DFT results

Compound	Space group	System	Method	Electron affinity χ [eV]	lab value
Re3Te2Se2Br	P-1	sheet, 1 layer	PBE	5.0	-
Cu₂O (dicopper oxide)	Pn3̄m	(111) face, 9.8 Å film	PBEsol	4.3	Cu2O (Pn-3m): electron affinity 3.1 eV (approximate value)
MgZnCl4	-	sheet	PBE	3.4	-
Cs2PtCl3I3	R3m	(11-20) surface, 12.1 Å film	PBE	4.7	-